{"compound": "tetragonal Y2Zr2O5Se2", "space_group": "I4/mmm", "method": "r²SCAN with spin–orbit coupling", "r2SCAN gap with the coupling [eV]": 1.95}
{"compound": "NbPdSi", "space_group": "P21/m", "method": "r2SCAN meta-GGA", "nearest neighbours (Pd–Si) [Å]": 2.39, "nearest neighbours (Nb–Si) [Å]": 2.62}
{"compound": "La6Sb5P", "space_group": "C2/m", "method": "r²SCAN+rVV10", "elastic constant (C44) [GPa]": 49.5, "elastic constant (C55) [GPa]": 49.8, "elastic constant (C66) [GPa]": 36.3, "elastic constant (C15) [GPa]": -18.7, "elastic constant (C25) [GPa]": 18.8, "elastic constant (C35) [GPa]": 0.1}
{"compound": "triclinic Ag2CdIBr3", "space_group": "P1", "method": "r²SCAN+rVV10", "calculated least direct gap with spin-orbit coupling [eV]": 1.94}
{"compound": "orthorhombic Mn2O3F", "space_group": "Amm2", "method": "r²SCAN+U shifted to the HSE06 gap", "refractive index at long wavelengths": 2.51, "electronic permittivity": 6.28, "refractive index at 589 nm": 2.95, "birefringence at long wavelengths": 0.072, "birefringence at 589 nm": 0.622, "onset of direct absorption at 1 per μm [eV]": 2.33}
{"compound": "triclinic Ag8CuF6", "space_group": "P-1", "method": "r2SCAN meta-GGA", "net moment [μB per atom]": 0.06}
{"compound": "monoclinic Au4Sn", "space_group": "C2/m", "system": "119Sn Mössbauer spectrum", "method": "r2SCAN meta-GGA", "isomer shift against CaSnO3 or SnO2 (Sn) [mm/s]": 2.34, "quadrupole splitting (Sn) [mm/s]": 0.37, "field gradient Vzz (Sn) [×10²¹ V/m²]": 3.89, "field gradient's asymmetry (Sn)": 0.97}
{"compound": "EuRuGa", "space_group": "P4/nmm", "method": "r2SCAN meta-GGA", "interband ε2 (3 eV)": 12, "interband ε2 (5 eV)": 6.1}
{"compound": "monoclinic Ca4PtIn", "space_group": "C2/c", "method": "r2SCAN meta-GGA", "plasma frequency [eV]": 2.42, "rms Fermi velocity [×10⁵ m/s]": 3.32, "resistivity times mean free path [×10⁻¹⁶ Ω m²]": 30.2, "lowest plasma frequency [eV]": 2.17, "highest plasma frequency [eV]": 2.65, "resistivity times mean free path along best axis [×10⁻¹⁶ Ω m²]": 25.8}
{"compound": "triclinic CuAuF5", "space_group": "P-1", "method": "r2SCAN meta-GGA", "nearest neighbours (Cu–F) [Å]": 1.86, "nearest neighbours (Au–F) [Å]": 1.94}
{"compound": "BiCuS", "space_group": "P1", "method": "HSE06 hybrid DFT", "calculated band gap [eV]": 0.13}
{"compound": "cubic Cs2HgSnCl6", "space_group": "Fm-3m", "method": "r²SCAN+rVV10", "energy of formation [eV per atom]": -1.61}
{"compound": "ZrTaSi2As2", "space_group": "P4mm", "method": "r2SCAN meta-GGA", "states at the Fermi level [per eV per atom]": 0.25}
{"compound": "Y10RuAg3", "space_group": "P63/mmc", "method": "r2SCAN meta-GGA", "electrons per atom (filled shells, Y 4d)": 2.1, "band centre from the Fermi level (filled shells, Y 4d) [eV]": -1.25, "electrons per atom (filled shells, Ru 4d)": 7.6, "band centre from the Fermi level (filled shells, Ru 4d) [eV]": -2.30, "electrons per atom (filled shells, Ag 4d)": 9.7, "band centre from the Fermi level (filled shells, Ag 4d) [eV]": -4.99}
{"compound": "Sr3Pd4Al2", "space_group": "C2/m", "method": "r2SCAN meta-GGA", "unscreened plasma energy of free electrons [eV]": 4.11, "least unscreened plasma energy over polarisations [eV]": 2.36, "lowest plasmon [eV]": 6.93, "plasmonic quality −ε1/ε2 at 633 nm": 1.0, "sunlight absorbed by an opaque piece [%]": 36, "daylight through a 10 nm film [%]": 50}
{"compound": "orthorhombic K4PI", "space_group": "Pnma", "method": "r²SCAN+rVV10", "mean Bader basin volume (K) [Å³]": 25.7, "mean Bader basin volume (P) [Å³]": 59.8, "mean Bader basin volume (I) [Å³]": 65.6}
{"compound": "monoclinic CuTiTe2", "space_group": "P2_1/m", "method": "r2SCAN meta-GGA", "shear modulus [GPa]": 33.7, "Young's modulus [GPa]": 83.7, "Poisson ratio": 0.24, "density [g/cm³]": 6.48, "hydrostatic bulk modulus [GPa]": 53.4, "universal anisotropy index": 0.16}
{"compound": "orthorhombic Co3Zn10", "space_group": "Fmm2", "method": "r2SCAN meta-GGA", "electrons per atom (filled shells, Co 3d)": 8.0, "band centre from the Fermi level (filled shells, Co 3d) [eV]": -2.25, "electrons per atom (filled shells, Zn 3d)": 10, "band centre from the Fermi level (filled shells, Zn 3d) [eV]": -7.72}
{"compound": "orthorhombic CaMgF4", "space_group": "Cmc2_1", "method": "r2SCAN meta-GGA", "quadrupole coupling size (Mg) [MHz]": 2.75, "highest NQR line (Mg) [MHz]": 0.779}
{"compound": "tetragonal Fe3Pd12Zn", "space_group": "P4/mmm", "method": "r2SCAN meta-GGA", "volume [Å³ per atom]": 14.4}
{"compound": "tetragonal CaRh2IrC", "space_group": "P4/mmm", "method": "r2SCAN meta-GGA", "shear modulus [GPa]": 87.2, "Young's modulus [GPa]": 228, "Poisson ratio": 0.31, "density [g/cm³]": 10.5, "hydrostatic bulk modulus [GPa]": 196, "universal anisotropy index": 0.37}
{"compound": "triclinic Cu3AuF8", "space_group": "P-1", "method": "r²SCAN shifted to the HSE06 gap", "onset of direct absorption at 1 per μm [eV]": 3.06, "calculated onset above band gap [eV]": 0.13, "onset of direct absorption at 10 per μm [eV]": 3.12, "direct absorption at 589 nm [per μm]": 0.00, "efficiency of an ideal solar cell 0.5 μm thick by direct absorption [%]": 3.8}
{"compound": "orthorhombic TmRuSi", "space_group": "Pnma", "method": "r2SCAN meta-GGA", "volume [Å³ per atom]": 17.2}
{"compound": "AgCm2Cl8", "space_group": "C2/m", "method": "r²SCAN+rVV10", "electron density of states mass [m_e]": 4.4, "effective density of conduction states at 300 K [per cm³]": 2.3e+20, "distance to the next conduction band of its spin [eV]": 4.45, "distance to the conduction bottom of the other spin [eV]": 2.79, "hole mass [m_e]": 5.9, "hole density of states mass [m_e]": 5.0}
{"compound": "monoclinic Fe4(PO4)3", "space_group": "C2/c", "method": "r²SCAN+U", "electrons per atom (filled shells, Fe 3d)": 6.0, "band centre from the valence band top (filled shells, Fe 3d) [eV]": -4.83, "electrons per atom (filled shells, P 3p)": 1.0, "band centre from the valence band top (filled shells, P 3p) [eV]": -7.10, "electrons per atom (filled shells, O 2p)": 5.1, "band centre from the valence band top (filled shells, O 2p) [eV]": -4.91}
{"compound": "monoclinic K2HfCl2F4", "space_group": "C2/m", "method": "r2SCAN meta-GGA", "electrons per atom (filled shells, K 3p)": 6.0, "band centre from the valence band top (filled shells, K 3p) [eV]": -10.40, "electrons per atom (filled shells, Hf 5d)": 1.6, "band centre from the valence band top (filled shells, Hf 5d) [eV]": -2.74, "electrons per atom (filled shells, Cl 3p)": 5.6, "band centre from the valence band top (filled shells, Cl 3p) [eV]": -0.62}
{"compound": "BaAgInTe3", "space_group": "P21/m", "method": "r²SCAN+rVV10", "field gradient Vzz (In) [×10²¹ V/m²]": -6.81, "field gradient's asymmetry (In)": 0.54, "quadrupole coupling size (In) [MHz]": 127, "highest NQR line (In) [MHz]": 20.7}
{"compound": "cubic LaYZnIn", "space_group": "F-43m", "method": "r2SCAN meta-GGA", "wavelength (dip in reflectance) [nm]": 550, "reflectance (dip in reflectance) [%]": 54}
{"compound": "tetragonal La14CSb8O7", "space_group": "P4bm", "method": "r²SCAN+rVV10", "states at the Fermi level [per eV per atom]": 0.12}
{"compound": "orthorhombic Rb2Cu2VTe4", "space_group": "C222", "method": "r²SCAN+rVV10", "sizes of spin moments (with spin-orbit coupling, V) [μB]": 1.44, "net spin moment (with spin-orbit coupling) [μB per formula unit]": 1.02}
{"compound": "rhombohedral Y2Ni3Rh", "space_group": "R-3m", "method": "r2SCAN meta-GGA", "states at the Fermi level [per eV per atom]": 0.98}
{"compound": "monoclinic Ba2Mg3Pt2", "space_group": "C2/m", "method": "r2SCAN meta-GGA", "remark": "metallic, and in good metals electrons carry most of the heat", "bulk over shear modulus": 2.01, "longitudinal sound speed [km/s]": 3.28, "transverse sound speed [km/s]": 1.79, "mean sound speed [km/s]": 2.00, "Debye temperature [K]": 199, "minimum lattice thermal conductivity [W/(m K)]": 0.43}